compound	space group	system	method	remark	result
(101) face of alpha-cristobalite SiO2 carrying 4.9 hydroxyls per square nanometre as single silanols	-	C atom (in C3H8O2V; bonded to H, O and 2 C) of the adsorbed product of the step O-VO(OiPr)2* → O-VHO(OiPr)* + Me2C=O (earlier: VO(OiPr)3 binds at O-H and loses OiPr as iPrOH), coverage 0.61 × 10¹⁴ cm⁻²	r²SCAN ΔSCF on r²SCAN+rVV10 geometries	not checked against measurements; the product may have lower forms	core-level C 1s binding-energy shift (relative to C bonded to H, O and 2 C in gaseous VO(OiPr)3) 0.23 eV; initial-state part of the C 1s shift (relative to C bonded to H, O and 2 C in gaseous VO(OiPr)3) 0.71 eV; final-state (screening) part of the C 1s shift (relative to C bonded to H, O and 2 C in gaseous VO(OiPr)3) -0.48 eV
Ta2N	P-31m	Cd on N's site, the lowest of the inequivalent sites, rich limits set by the pure elements or spontaneous vacancies, ignoring other compounds	optB86b-vdW on r²SCAN geometries	not checked against measurements	Cd impurity formation energy in the Ta-rich limit, referenced to bulk Cd 7.19 eV; Cd impurity formation energy in the N-rich limit, referenced to bulk Cd 10.28 eV
Hf0.5Zr0.5O2:(Y,P) in the polar Pca2₁ phase, on 3.12% and 3.12% of cation sites respectively	-	zero external stress, single Hf15Zr15YPO64 SQS cell, concerted ferroelectric switching via tetragonal geometry	r²SCAN+rVV10	not checked against measurements; probably an upper bound	ΔEsw (switching barrier) 29.8 meV per formula unit
cubic Mo3Si	Pm-3n	Cr3Si-type, (001)[010] shear, other stress components relaxed	DFT (r2SCAN)	this method missed its lab check; in r2SCAN an instability sets in before the peak	theoretical strength in shear τth (first local maximum of the Cauchy stress) 24.1 GPa; ideal-strength-to-shear-modulus ratio 0.202
aqueous conversion of [Ga(C6H19N4)(OH)(H2O)2]³⁺ (octahedral, singlet, ligand bound by 3 amine N, protonated at amine N) to [Ga(C6H18N4)(H2O)2]³⁺ (octahedral, singlet, ligand bound by 4 amine N)	-	balanced by liquid water; ligand, in any protonation state: triethylenetetramine	ωB97M-V/SMD//B3LYP-D4 with 12 explicit outer waters and a learned potential's vibrations	not checked against measurements; unsure by about 10 kJ/mol	standard Gibbs energy change at 25 °C 9.0 kJ mol⁻¹
bond scission in a free Cr(C6H6)(CO)3 molecule to form Cr(C6H6)(CO)2 and CO	-	-	PBE0-D3(BJ)//ωB97X-D3(BJ)	not checked against measurements; the double hybrid and the other functionals disagree; a ground state's spin is unsure	energy required to break the bond at T = 0 K 2.00 eV
the reaction H2O* → OH* + H* on Ir(211) precovered with 1.6 (EtCp) per nm²	-	1.82 nm² cell	r²SCAN+rVV10//rev-vdW-DF2	not checked against measurements	reaction energy at infinite separation of the adsorbed species -0.87 eV
beta-Ga2O3	-	Au at the Ga position (Au_Ga), neutral defects on octahedrally coordinated Ga sites at 1×10²⁰ cm⁻³, orientation-averaged	PBEsol (partly with r²SCAN force constants) + T-matrix and Boltzmann transport	the same calculation in r2SCAN missed its lab check; probably a little high, from the phonon mesh	drop in κ_lat at T = 300 K 21 %; thermal resistivity increment ΔW (300 K) 15 m K/kW
hexagonal La2O3	P-3m1	Sr on La's site next to Y on La's site, charge 0, spin 1/2, about C1 symmetry, nucleus: Y with 6 O at 2.21 to 2.47 Å, part of the defect, 2.42 Å from the atom with the most spin	r²SCAN on HSE06 geometries	a lower, rearranged state exists	spin-up minus spin-down electron count in the atom's Voronoi cell -0.013 electrons
Ga(CH3)3·(CH3)2NNH2 adduct preceding gas-phase protolysis to Ga(CH3N(CH3)NH)(CH3)2 and CH4	-	spin multiplicity 1	ωB97M-V//ωB97X-D3(BJ)	not checked against measurements	relative enthalpy at 298 K (vs. separated reactants) -86.3 kJ mol⁻¹
uncovered (110) face of molybdenum	-	band of the antisymmetric C-H stretch of CH3 bonded to C (4 modes per cell) at the reacting site after the step Ru(dmbd)(CO)3 → Ru(dmbd)(CO)2* + CO* (dmbd = 2,3-dimethylbutadiene), supercell cross-section 1.1 nm²	rev-vdW-DF2	the product may have lower forms	mean length of the bonds involved in the stretch 1.102 Å
bare anatase TiO2(101)	-	ordered monolayer of the phosphonic acid C11H23O3P (R-PO(OH)2 → RPO3H* + H*, R = undec-10-enyl, H* on a surface anion), 3.45 molecules per nm², 2 per cell	optB88-vdW on rev-vdW-DF2 geometries	not checked against measurements	per-molecule reaction energy ΔEr (from the uncoated surface and gaseous reactant, ΔEr < 0 favorable) -3.42 eV
non-polar orthorhombic HfO2 (space group Pbcn) doped with 6.25 cat.% Sc and charge-balanced by oxygen vacancies on 1.56% of oxygen sites	-	-2% biaxial strain relative to the polar phase's (001) plane, lowest-energy orientation for this phase, one Hf30Sc2O63 SQS cell	HSE06 on r²SCAN+rVV10 geometries	not checked against measurements	energy relative to the polar orthorhombic Pca2_1 film -19.8 meV per formula unit
α-Al2O3	R-3c	complex formed by Y at the Al position and C at the Al position (Y_Al–C_Al), minimum-energy configuration at every charge state	DFT (r2SCAN)	not checked against measurements	transition level ε(-/0) measured from the VBM 4.11 eV; dε(0/-1)/dP, referenced to the VBM 11 meV/GPa; pressure dependence of the (0/-1) level depth below EC, d(EC − ET)/dP 39 meV/GPa
initially bare CoSi2(111), ending in a Si-Co-Si trilayer, after adsorbing 12.8 Cl per nm²	-	removal of one surface atom as CoCl3(g), 1.10 nm² cell	r²SCAN+rVV10	not checked against measurements; a rebuilt layer, which a real surface needn't reach; an upper bound	energy required for removal at the least strongly held site found, any ligands being taken from the surface 5.18 eV
non-crystalline In-Ga oxide of metal composition In:Ga = 1:2	-	O atom (bonded to 1 In and 3 Ga; 3.18 Å from the defect) at interstitial H (charge -1; as H on metal; nearest metals In at 1.9 Å, In at 2.0 Å, Ga at 3.2 Å, Ga at 3.2 Å and In at 3.5 Å)	LAK on r²SCAN geometries	such values missed their lab check; a learned potential made the glass; usually not the lowest form at this charge; includes a lasting rearrangement of the glass	¹⁷O quadrupolar coupling constant C_Q 1.55 MHz
amorphous HfO2 on monolayer WSe2	-	Hf atom (bonded to 5 O at 1.96 to 2.16 Å; 2.2 Å from the defect's centre; 2.1 Å into the amorphous HfO2 from the interface) at an O vacancy (charge +2; 4.2 Å into the amorphous HfO2 from the interface) in a stack	r²SCAN ΔSCF on HSE06+D3(BJ) geometries	atoms' shifts narrowly missed their lab check; one small model of the interface; atoms move off their sites; the frozen core made Hf's shifts 21% too large in test molecules	Hf 4f binding energy shift relative to the average inside the defect-free amorphous HfO2 0.30 eV
tetragonal ordered Ga0.5Al0.5Sb	P-4m2	P at the Al position (P_Al), alloy with ordered site occupancies	DD-RSH-CAM	spin-orbit coupling matters here, and is left out	transition level ε(+/2+) measured from the VBM 0.32 eV; transition level ε(+/2+) measured down from the CBM 0.84 eV; transition level ε(0/+) measured from the VBM 0.67 eV; transition level ε(0/+) measured down from the CBM 0.49 eV
amorphous mixed oxide of indium, gallium and zinc in the atomic proportions 5:1:3	-	Zn atom (with a share of the trapped electrons; neighbours O at 2.01, 2.03 and 2.04 Å; nearest metal Zn at 2.66 Å; 1.55 Å from the defect) at an O vacancy (charge 0; the missing O was bonded to 2 In and 2 Zn; nearest metals Zn at 1.6 Å, Zn at 1.7 Å, In at 2.0 Å, In at 2.3 Å and Ga at 3.3 Å)	DFT (r2SCAN)	not checked against measurements; a learned potential made the glass; the structure isn't a minimum in HSE06; with the core hole its sign may differ	ΔEB(Zn 1s, initial state) with respect to the pristine-film Zn average 1.27 eV; initial-state Zn 1s core-level binding energy shift relative to the same atom in the defect-free structure 1.00 eV
WSi2	I4/mmm	Ir migration by the vacancy mechanism, starting from Ir on Si's site and a vacancy of Si, whose lowest pair has Ir moved to W's site	PBEsol on r²SCAN geometries	not checked against measurements; may not be converged with the cell's size; the host rearranges differently round the pair and the lone vacancy	vacancy–solute binding energy, positive for attraction 0.75 eV
the reactant complex of the gas-phase protolysis Zn(C2H5)2 + (CH3)3CNH2 → Zn((CH3)3CNH)(C2H5) + C2H6	-	singlet	r²SCAN-D4//ωB97X-D3(BJ)	not checked against measurements	relative enthalpy at 298 K (vs. separated reactants) -47.6 kJ mol⁻¹
P42/nmc tetragonal Hf0.75Zr0.25O2, Sr on 6.25% of cation sites, compensating O vacancies on 3.12% of O sites	-	fully relaxed Hf23Zr7Sr2O62 supercell, one special quasi-random structure	DFT (PBEsol)	the same calculation in r2SCAN+rVV10 missed its lab check; the tetragonal cell is distorted, and is tetragonal only on average	E − E_Pca2_1 -17.7 meV per formula unit
the gas-phase protolysis PtCl2(CO)2 + PH3 → Pt(PH2)Cl(CO)2 + HCl	-	-	ωB97X-D3(BJ)	-	ΔrS(298 K, 1 bar) 6.3 J/(mol K); zero-point vibrational energy contribution to the heat of reaction -2.0 kJ mol⁻¹
an O vacancy near the interface of amorphous ZrO2 on amorphous SiO2	-	2.0 Å into the amorphous ZrO2 from interface 2, at a site bonded to 3 Zr	hybrid DFT (HSE06)	one site in one model; a metastable level; the glass itself may hold the carrier; not converged with the cell's size; a lower structure may be missing; this method missed its lab check; includes rebonding	E − EV of amorphous ZrO2 for the vertical +1 → +2 transition 2.96 eV; lattice relaxation energy following the vertical +1 → +2 transition 2.05 eV; total mass-weighted displacement, +2/+1 8.6 amu^½ Å